Calculated properties

At the r²SCAN level, tetragonal LuPb2AsO6 (P4/mmm) (at 20 GPa) (remark: doubtful) shows a shortest O–X distance (X in the first shell) of 1.679 Å.

According to GGA-PBEsol, NbAs (P-6m2) has an electronic density of states near the Fermi level (within about 0.2 eV) of 0.196 states/eV per atom.

According to GGA-PBEsol, cubic Ni-Cu-Al compound NiCuAl (F-43m) has a cell volume per atom of 13.8 Å3/atom.

According to PET-MAD-S 1.6 (machine-learned potential), orthorhombic Hf-V-Re compound HfVRe (Imma) has a frequency of the lowest Γ-point optical mode (negative values denote imaginary frequencies) of 117.1 cm⁻¹.

At the LDA+U level, sulvanite-type copper tantalum selenide (P-43m) (uniaxial strain ∥ [111]: +0.8%) shows a CBM effective mass of 0.98 m_e.

According to BLYP, monoclinic iridium platinum nickel silicide (Ir2PtNiSi4) (Pm) (-1.6% (100) biaxial strain) has an electronic density of states near the Fermi level (within about 0.2 eV) of 0.260 states/eV per atom.

At the DFT-LDA level, rhombohedral ordered SnSe0.5Te0.5 (R-3m) shows a cell volume per atom of 28.0 Å3/atom.

At the DFT-LDA level, tetragonal Cu3F2Br4 (I4/mmm) shows an E_form of -0.89 eV/atom.

At the GGA-PBEsol level, S (P3221) (remark: doubtful) shows a length of lattice vector a of 4.436 Å.

According to PET-OMat-S (machine-learned potential), monoclinic titanium vanadium oxide (Ti3VO6) (Pm) (remark: doubtful: it relaxed to a cell whose proportions differ from the given one's by over 8%) has a bulk modulus of 105 GPa.

At the PET-OMAD-S (machine-learned potential) level, Hf2Mo3N5 (R-3m) shows a C44 of 165.7 GPa, a Poisson's ratio (Hill) of 0.411, an aggregate compressional wave velocity VP of 5.619 km s⁻¹, an isotropic aggregate VS of 2.188 km s⁻¹ and an elastic Debye temperature θD of 337.8 K.

According to GGA-PBEsol, Ru4Rh2CoCuAl8 (Cmmm) has a computed electronic band gap of 0.00 eV.